Calculated properties

Ag1 Al1 Mo8 Nb4 Ti2 (C2/m); r²SCAN; ρ: 8.774 g/cm³; average nearest-neighbor distance: 2.714 Å; lattice parameter a: 14.94 Å; b: 4.508 Å; c-axis lattice parameter: 7.814 Å; lattice angle β of the conventional cell: 99.90 °
Ag-Zn-In-Ga compound Ag2Zn2InGa (Pm); GGA-PBEsol; ρ: 8.536 g/cm³; average nearest-neighbor distance: 2.727 Å; average bond length from Ga to its 12 closest atoms: 2.911 Å; average bond length from In to its 12 closest atoms: 2.956 Å
Ru-Rh-Al compound RuRh3Al8 (Immm); r²SCAN; ρ: 6.231 g/cm³; average nearest-neighbor distance: 2.586 Å; lattice parameter a: 4.471 Å; b: 8.330 Å; c-axis lattice parameter: 8.952 Å; average bond length from Ru to its 14 closest atoms: 2.783 Å
Ga2 Li2 S3 Se1 (C2); HSE; ρ: 3.283 g/cm³; average nearest-neighbor distance: 2.335 Å; lattice parameter a: 11.82 Å; b: 5.606 Å; c-axis lattice parameter: 5.673 Å; lattice angle β of the conventional cell: 117.9 °
Sr4AlGa5 (Amm2); r²SCAN; ρ: 4.275 g/cm³; average nearest-neighbor distance: 2.869 Å; lattice parameter a: 4.337 Å; b: 4.827 Å; c-axis lattice parameter: 26.94 Å; average bond length from Ga to its 2 closest atoms: 2.521 Å
W2VSe6 (Cm); r²SCAN+D3(BJ); ρ: 8.155 g/cm³; average nearest-neighbor distance: 2.500 Å; lattice parameter a: 12.88 Å; b: 3.308 Å; c-axis lattice parameter: 9.965 Å; lattice angle β of the conventional cell: 121.1 °
V8Ga2PbSi (I4/mmm); r²SCAN; ρ: 7.615 g/cm³; average nearest-neighbor distance: 2.587 Å; lattice parameter a: 4.506 Å; c-axis lattice parameter: 16.80 Å; average bond length from Pb to its 14 closest atoms: 2.865 Å; average bond length from Si to its 14 closest atoms: 2.851 Å
TiV3O6 (R3); r²SCAN; ρ: 4.814 g/cm³; average nearest-neighbor distance: 1.968 Å; lattice parameter a: 5.021 Å; c-axis lattice parameter: 14.06 Å; average bond length from V to its 6 closest atoms: 2.042 Å; average bond length from Ti to its 6 closest atoms: 2.008 Å